When [Sb(H3SiO4)(OH)5]− in water (octahedral, singlet, ligand bound by 1 O, protonated at O ×3; ligand, in any protonation state: silicate) is calculated with ωB97M-V/SMD//B3LYP-D4 with no outer waters, the intrinsic atomic orbital charge on Sb is 2.40 e, the intrinsic atomic orbital charge on the H3SiO4 ligand is -0.73 e, the mean intrinsic atomic orbital charge per hydroxide ligand is -0.53 e and the intrinsic atomic orbital charge on the most positive H is 0.423 e. When an O atom (bonded to C and Ti, and to 2 Mo of the surface) of intact adsorbed Ti(OiPr)4 on bare Mo(110) (coverage 0.65 per nm²) is calculated with PBEsol ΔSCF on r²SCAN+rVV10 geometries (remark: its lab check passed, but had no case like this), the core-level O 1s binding energy (from the Fermi level, calibrated to one measured line) is 532.17 eV. We ran transition-state theory on rev-vdW-DF2//r²SCAN+rVV10 on the reaction Al(CH3)3(g) → Al(CH3)2* + CH3* (dissociative adsorption; Al(CH3)2 goes to the As atom and CH3 to the In atom) at a threefold atom at the trench's edge and the dimer atom that it bears (bare In and bare As) on clean (001) surface of InAs in the β2(2×4) structure (A = 2.96 nm² per surface cell) (remark: r2SCAN+rVV10 missed its lab check on barriers) and found that its log10 of the rate of crossing the barrier in s⁻¹ (from the gas at 1 Torr, per free site, 400 °C) is 4.0, its log10 of the rate of crossing the barrier in s⁻¹ (from the gas at 1 Torr, per free site, 550 °C) is 3.3, its log10 of the rate of crossing the barrier in s⁻¹ (from the gas at 1 Torr, per free site, 700 °C) is 2.9, its log10 of the rate constant of crossing the barrier in s⁻¹ (from the adsorbed state, 400 °C) is 12.0, its log10 of the rate constant of crossing the barrier in s⁻¹ (from the adsorbed state, 550 °C) is 12.1 and its log10 of the rate constant of crossing the barrier in s⁻¹ (from the adsorbed state, 700 °C) is 12.3. When a Cl atom (bonded to C, and to Cu of the surface; one of 2 alike) of intact adsorbed CCl4 on pristine copper (111) substrate (adsorbed at a surface density of 1.14 × 10¹⁴ per cm²) is calculated with PBEsol ΔSCF on r²SCAN+rVV10 geometries (remark: its lab check passed, but had no case like this; at best metastable, as a reacted form is lower), the core-level Cl 2p3/2 binding energy (from the Fermi level, calibrated to one measured line) is 199.91 eV. We ran r²SCAN molecular dynamics on one impact of a neutral 50 eV Ar atom on fluorinated monoclinic HfO2(-111), with 18.3 F per nm², after adding 6.1 HF per nm² (normal incidence, aimed 0.1 Å from the highest Hf atom, on a line passing 1.11 Å from F 1.6 Å above the top and 1.72 Å from F 1.2 Å above the top, slab at 0 K, depth measured below the host's highest atom, negative above it) (remark: the total energy wasn't well conserved; one trajectory, not a mean) and found that its kinetic energy of the projectile (at 27.4 fs) is 2.32 eV, its kinetic energy of the projectile (at 37.3 fs) is 10.81 eV, its kinetic energy of the projectile (at 46 fs) is 11.02 eV, its kinetic energy of the projectile (at 54.6 fs) is 11.14 eV and its kinetic energy of the projectile (at 62.9 fs) is 11.19 eV. When an O atom (bonded to 2 In and 2 Zn; to 2 In and 1 Zn without the defect; 3.73 Å from the defect) at an O vacancy holding one H (charge -1; as H on metal; the missing O was bonded to 2 In and 2 Zn; nearest metals In at 1.9 Å, Zn at 2.1 Å, Zn at 2.1 Å, In at 2.2 Å and Zn at 3.5 Å) in a-InZnO (In:Zn = 1:2) is calculated with LAK on r²SCAN geometries (remark: such values missed their lab check; a learned potential made the glass; it may ionize in a larger cell; metals trap two of the electrons, and in HSE06 such forms are almost never as stable as charge +1), the quadrupole coupling C_Q of ¹⁷O is 2.74 MHz. When the point defect Ti_i in cubic BN (neutral charge state) is calculated with HSE06 (partly with r²SCAN force constants) + T-matrix (remark: not checked against measurements; from a small supercell, whose images affect the defect strongly), the lowest resonant phonon-scattering frequency (sharp or broad, from the scattering phase shifts) is 8.5 THz. We ran r2SCAN on the recoil ejection of Se from the surface of single-layer WSe2 (θ = 50° from the outward normal, φ random over open azimuths, highest atom Se with 3 Se-W surface bonds, 1.51 nm² cell, T = 0 K) (remark: not checked against measurements) and found that its frozen-atom removal energy (to take neutral Se far away with every atom frozen) is 5.82 eV.